Calculated properties

We ran DFT-r2SCAN on NdWN3 (Pca2_1) and found that its formation energy per atom is -1.15 eV per atom.
We ran r2SCAN+rVV10 on ScO(NO3) (I4) and found that its formation energy per atom is -1.76 eV per atom.
When Ba2Sc8Mg7Zr16C19 (P-3m1) is calculated with DFT-r2SCAN, the formation energy per atom is -0.74 eV per atom.
When V3Mn4Co (Im-3m) is calculated with DFT-r2SCAN, the formation energy per atom is -0.21 eV per atom.
When ScAlO3 (scandium orthoaluminate) (Pna2_1) is calculated with DFT-r2SCAN, the formation energy per atom is -3.54 eV per atom.
When GeWO4 (Pnna) is calculated with DFT-r2SCAN, the formation energy per atom is -1.93 eV per atom.
We ran DFT-r2SCAN on Ca2PbY2O4(BO3)2 (P2_1/c) and found that its formation energy per atom is -2.95 eV per atom.
When SrSc7As4S4 (Cmmm) is calculated with DFT-r2SCAN, the formation energy per atom is -1.89 eV per atom.
We ran r2SCAN+rVV10 on Ru3GaAs2 (Pnma) and found that its formation energy per atom is -0.28 eV per atom.
We ran DFT-r2SCAN on BaPd5Si (P4/mmm) and found that its formation energy per atom is -0.46 eV per atom.
We ran DFT-r2SCAN on V7S8 (P-1) and found that its formation energy per atom is -1.26 eV per atom.
When BaTbCuSeS2 (Cmcm) is calculated with DFT-r2SCAN, the formation energy per atom is -1.93 eV per atom.